compound, space group, case, functional, remark, result
hexagonal Ru, "P6₃/mmc, #194", "aluminum as a solute on the (0001) face, unreconstructed, B-type step (close-packed, triangular microfacet) on the vicinal (01-19) surface, mean terrace width 10.5 Å, alternating A and B steps, one Al per 8.1 Å of step edge, relative to Al substituting for a surface-layer Ru atom at the terrace centre", PBEsol, not checked against measurements, "substitutional site energy at a step-edge Ru position -0.11 eV; site energy of the solute embedded in the lower terrace in place of a top-layer ruthenium atom at the step foot 0.74 eV; relative energy of the step-bound adatom configuration (additional Ru atom taken at the bulk energy per atom) 0.38 eV; energy of the terrace adatom site, with the extra Ru atom at its bulk chemical potential 1.22 eV"
gaseous Hf(NMe2)(OMe), -, name: (dimethylamido)(methoxo)hafnium, ωB97M-V without VV10//ωB97X-D3(BJ), not checked against measurements, orientationally averaged static electronic polarizability 19.4 Å^3
polar o-HfO₂ with 3.12% of the cations replaced by Ba and 1.56% of the O sites left vacant as compensation, -, "(111) film, -3% biaxial strain, Hf₃₁BaO₆₃ SQS cell, homogeneous polarization switching via the tetragonal phase", HSE06 on r2SCAN+rVV10 geometries, "the tetragonal structure is no minimum here, so the path may pass by others", calculated electronic band gap (at the transition state) 4.74 eV
"aqueous conversion of [Ru(C4H4O5)(H2O)4]⁺ (octahedral, doublet, ligand bound by 1 alcohol O and 1 carboxyl O, protonated at carboxyl O) to [Ru(C4H4O5)(H2O)3]⁺ (octahedral, doublet, ligand bound by 1 alcohol O and 2 carboxyl O, protonated at carboxyl O)", -, "balanced by liquid water; ligand, in any protonation state: L-malate", LC-ωPBE-D3(BJ)/SMD//B3LYP-D4 with no outer waters, not checked against measurements, ΔG° at 25 °C -2.2 kJ mol⁻¹
free-standing (111) slab of polar orthorhombic (Pca21) Hf₀.₅Zr₀.₅O₂ with 5 cation layers, -, "polarized along c, alternating planes of hafnium and zirconium, 2 oxygen per 45 Å² of each face exchanged for 2 fluorine apiece", r2SCAN+rVV10, not checked against measurements, average bond length of 2-fold coordinated F at the positive polar surface 2.22 Å; mean Bader charge of 2-coordinate fluorine at the positively polarised face -0.77 e; average bond length of 3-fold coordinated F at the positive polar surface 2.34 Å; mean Bader charge of 3-coordinate fluorine at the positively polarised face -0.79 e; average bond length of 3-fold coordinated O at the positive polar surface 2.12 Å; mean Bader charge of 3-coordinate oxygen at the positively polarised face -1.30 e
CH₃CHCH* → CH₃CCH* + H* on Hf/N-terminated HfN(100), -, -, r2SCAN+rVV10//rev-vdW-DF2, the same calculation in rev-vdW-DF2 missed its lab check; the program warned about an electronic state, transition-state energy relative to the adsorbed reactant 0.86 eV
amorphous Ga₂O₃, -, "Ga atom (with a share of the trapped electrons; neighbours O at 1.84, 1.90 and 1.96 Å; nearest metal Ga at 2.46 Å; 4.71 Å from the defect) at an O vacancy holding one H (charge -1; as H on metal; the missing O was bonded to 3 Ga; nearest metals Ga at 1.7 Å, Ga at 1.8 Å, Ga at 2.5 Å, Ga at 3.0 Å and Ga at 3.7 Å)", LAK on r2SCAN geometries, "such values missed their lab check; a learned potential made the glass; metals trap two of the electrons, and in HSE06 such forms are almost never as stable as charge +1", ⁷¹Ga quadrupole coupling constant (C_Q) 29.0 MHz; electric field gradient asymmetry parameter 0.68
tungstenite (WS₂), "P6₃/mmc, #194", C interstitial defect, HSE06, -, dNN(C–S) at q = 0 1.64 Å; dNN(C–S) at q = -1 1.66 Å; dNN(C–S) at q = -2 1.68 Å